Computed values

1. TaNiGe [Pnma], (210) surface, no spin: r²SCAN WF 4.60 eV
2. Be2(NH3)B2N2F4 [P3]: HSE p-type Fermi surface complexity factor calculated with the HSE06 hybrid functional 2.1, smallest principal hole effective mass (HSE06) 0.68 m0, minimum vertical separation between the two highest valence bands near the VBM (HSE06) 1.08 eV, assured HSE06 complexity factor for holes 2.1, assured hole density-of-states effective mass (HSE06) 1.69 m0
3. orthorhombic Ti5HgB8 [Pmmm]: r²SCAN total magnetic moment per atom 0.00 μB/atom
4. orthorhombic zirconium tritelluride [Cmcm]: r2SCAN+D4 smallest principal plasma frequency ħω_p 0.42 eV, intermediate-to-maximum principal plasma frequency ratio 0.98, solar absorptivity of a planar surface 49 %, Q_LSP (−ε′/ε″) at 633 nm 0.00, R at 633 nm 47 %, variation of reflectance R with polarisation at 633 nm 12 points
5. chalcopyrite In0.5Ga0.5P: HSE total magnetic moment per atom 0.00 μB/atom
6. rhombohedral Ni5O8 [R-3m]: r2SCAN+U E_form -0.90 eV atom⁻¹
7. Li2PtIn [P63/mmc]: r²SCAN E_form -0.56 eV atom⁻¹
8. orthorhombic titanium(III) oxide [Pbcn]: r2SCAN+U shear modulus G 89 GPa, E-modulus 235 GPa [observed: Ti2O3 (α-Al2O3 type, R-3c): shear modulus = 93.92 GPa (300 K, Hill average of single-crystal constants, ultrasonic pulse)]
9. hexagonal WReB8 [P-6m2]: r²SCAN E_form -0.22 eV atom⁻¹
10. rhombohedral Mg4P6N12Te (10-11) [R3m]: r²SCAN surface energy 1.59 J m-2
11. trigonal GaAl2C [P3m1]: r²SCAN root-mean-square Fermi speed ⟨v_F²⟩^(1/2) 10.79 10⁵ m/s, ħω_p,a 6.34 eV, ω_p (E ∥ b) 6.34 eV, ω_p,c 2.85 eV
12. orthorhombic W3O8 [Cmmm]: r2SCAN+U bulk elastic modulus 189 GPa
13. triclinic Sc2GeS5 (10-1) [P-1]: r²SCAN surface energy 0.57 J m-2
14. tetragonal AgCrOF4 [P4/n]: r²SCAN E_form -2.09 eV atom⁻¹
15. hexagonal KAl3SnP4 [P63mc]: r2SCAN+rVV10 bulk elastic modulus 62 GPa
16. ThCu5Sn [Pnma]: r2SCAN+rVV10 bulk elastic modulus 131 GPa